Computed values

Task: estimate the vdW-DF-cx result for Br6RbV (F-43m) (under uniaxial strain of +4.5% in the [001] direction) (remark: doubtful: the gap is so narrow that the bands may be crossed or inverted).
Answer: calculated smallest direct gap 0.043 eV

Q: What does hybrid DFT (HSE06) give for AlAs4Ga6N3 (Imm2) (under +3.38% shear between [010] and [001])?
A: The calculated smallest direct gap is 0.416 eV.

Task: estimate the hybrid DFT (HSE06) result for Cl6GaSb (R-3).
Answer: calculated smallest direct gap 3.132 eV, shear modulus (Hill average) 18.24 GPa, Young's modulus (Hill average) 43.91 GPa, elastic constant C11 43.40 GPa, elastic constant C12 4.19 GPa and elastic constant C13 19.85 GPa

Task: estimate the hybrid DFT (HSE06) result for Sr6TeS4Se (C2/m) (at 2 GPa).
Answer: calculated smallest direct gap 3.261 eV and hole mass (harmonic mean over directions) 0.496 m_e

Q: What does vdW-DF2 give for BaCoH6Na (F-43m) (under +3.38% shear between [110] and [001])?
A: The calculated smallest direct gap is 1.950 eV.

Task: estimate the DD-r2SCANH+SOC result for Mg2S2Se3Zn3 (Imm2).
Answer: calculated smallest direct gap 3.549 eV

Q: What does DFT (r2SCAN) give for BaO6Sb2Sr (Cm) (using the BaSrBi2O6 cell parameters)?
A: The calculated smallest direct gap is 2.018 eV.

Q: What does r2SCANh give for Pb3ZnSTe3 (R3m) (on the lattice of Cd3ZnSTe3) (remark: doubtful: a control may not isolate what it is meant to, or may not be quite as described)?
A: The calculated smallest direct gap is 1.115 eV and the median energy of the optical transitions is 2.953 eV.

Q: What does hybrid DFT (HSE06) give for Mg2O8P2Sr (R-3) (using the SrMg2As2O8 cell parameters)?
A: The calculated smallest direct gap is 6.729 eV.

Task: estimate the r2SCAN0 result for SiH4 (I-43m).
Answer: calculated smallest direct gap 9.366 eV and median energy of the optical transitions 10.91 eV

Task: estimate the r2SCAN0 result for Al2As3Ga (P3m1).
Answer: calculated smallest direct gap 2.855 eV

Q: What does hybrid DFT (HSE06) give for Ga6InP7 (I-4m2) (+1% (110) biaxial strain)?
A: The calculated smallest direct gap is 2.226 eV, the energy relative to the unstrained cell is 1.778 meV/atom and the mean in-plane stress, positive in tension is 1.302 GPa.